DFT results

With r²SCAN, we obtain for a Ga atom (bonded to 4 O; 3.90 Å from the defect) at an O vacancy holding one H (charge +1; as H on metal; the missing O was bonded to 2 Ga and 1 Zn; nearest metals Ga at 1.8 Å, Zn at 1.8 Å, Ga at 2.9 Å, Zn at 3.8 Å and Ga at 3.9 Å) in amorphous InGaZnO₄ (a-InGaZnO₄) (remark: such values missed their lab check; a learned potential made the glass) a quadrupole coupling C_Q of ⁷¹Ga of -8.7 MHz and a field-gradient asymmetry η of 0.69.